First-principles data

We ran DFT (r2SCAN) on K<sub>5</sub>Na<sub>2</sub>LiSi<sub>8</sub> (Pbca) and found that its shear modulus is 8 GPa and its Young's modulus is 21 GPa. We ran DFT (PBEsol) on HfNiPtBe<sub>3</sub> (P2<sub>1</sub>3) and found that its shear modulus is 108 GPa and its Young's modulus is 272 GPa. We ran DFT (r2SCAN) on MgBe<sub>2</sub>O<sub>3</sub> (Imm2) and found that its shear modulus is 98 GPa and its Young's modulus is 248 GPa. We ran r²SCAN+U on SrTa<sub>2</sub>V<sub>2</sub>O<sub>11</sub> (Cc) and found that its shear modulus is 42 GPa and its Young's modulus is 103 GPa. We ran r²SCAN+U on FeAl<sub>2</sub>(PO<sub>4</sub>)<sub>3</sub> (P-1) and found that its shear modulus is 69 GPa and its Young's modulus is 176 GPa. We ran DFT (r2SCAN) on zirconium oxysulfide (P2<sub>1</sub>3) and found that its shear modulus is 58 GPa and its Young's modulus is 154 GPa. When PbPt<sub>3</sub>O<sub>6</sub> (Cmmm) is calculated with DFT (r2SCAN), the shear modulus is 59 GPa and the Young's modulus is 161 GPa. We ran r²SCAN+rVV10 on RhTa<sub>5</sub>O<sub>14</sub> (P2/c) and found that its shear modulus is 76 GPa and its Young's modulus is 197 GPa. We ran r²SCAN+U on Rh<sub>11</sub>VO<sub>18</sub> (Pc) and found that its shear modulus is 119 GPa and its Young's modulus is 309 GPa. Measurements on Mo2N (fcc, Fm-3m) find a Young's modulus of 401 GPa (film, nanoindentation). When tetragonal dimolybdenum nitride is calculated with DFT (r2SCAN), the shear modulus is 92 GPa and the Young's modulus is 252 GPa. When Li<sub>2</sub>Ba<sub>4</sub>SrGa<sub>2</sub>P<sub>4</sub>H<sub>2</sub>S<sub>2</sub> (Pc) is calculated with DFT (r2SCAN), the shear modulus is 30 GPa and the Young's modulus is 74 GPa. We ran DFT (r2SCAN) on Sr<sub>6</sub>Sn<sub>2</sub>NH (Fm-3m) and found that its shear modulus is 32 GPa and its Young's modulus is 74 GPa. When hexagonal gallium(III) sulfide is calculated with DFT (r2SCAN), the shear modulus is 26.7 GPa and the Young's modulus is 64.7 GPa. When Li<sub>2</sub>Cd<sub>3</sub>Te<sub>4</sub> (P-43m) is calculated with r²SCAN+rVV10, the shear modulus is 13 GPa and the Young's modulus is 35 GPa. We ran DFT (r2SCAN) on Cu2Zn3Se5 (R3m) and found that its shear modulus is 23 GPa and its Young's modulus is 63 GPa. We ran DFT (r2SCAN) on PdBe4Al (F-43m) and found that its shear modulus is 137 GPa and its Young's modulus is 315 GPa.